First-principles data

## intermetallic SrAg5 [#216], at 0.5 GPa
r2SCAN meta-GGA results
remark: doubtful
N(E) within ~0.2 eV of EF: 0.466 states/eV per atom

## yttrium lutetium niobium oxide (YLuNb2O8) [#82]
LAK results
calculated VBM–CBM gap: 4.54 eV

## TiMoSi2C4 [#156], at 4 GPa
r2SCAN meta-GGA results
lattice parameter a: 3.144 Å
cell parameter along the c axis: 10.72 Å
volumetric mass density: 4.488 g/cc
average nearest-neighbor distance: 1.915 Å
shortest Ti nearest-neighbour distance: 1.958 Å
longest Ti–X distance (X = first-shell neighbor): 2.117 Å

## intermetallic PtRh [#187]
HISS results
N(E) within ~0.2 eV of EF: 0.834 states/eV per atom
mean Fermi velocity ⟨vF⟩: 6.399 10⁵ m/s